| compound | space group | method | Re εr at 633 nm wavelength | imaginary part of the relative permittivity at 633 nm |
|---|---|---|---|---|
| Ga2PdSc | Cmcm | r2SCAN | -0.70 | 20 |
| SnTa5B2 | I4/mcm | r2SCAN | 1.8 | 23 |
| ZnBaGe | P6_3/mmc | r2SCAN | -0.62 | 14 |
| AgAu2Zn2 | P4/mbm | r2SCAN | -17 | 20 |
| AlIrRhTi | F-43m | r2SCAN | 11 | 21 |
| Mo3V2Nb4 | P-3m1 | r2SCAN | -2.0 | 27 |
| Sn3BaAs3 | R-3 | r²SCAN+rVV10 | 12 | 5.1 |
| GaCr6Si | Pm-3 | r2SCAN | 4.8 | 28 |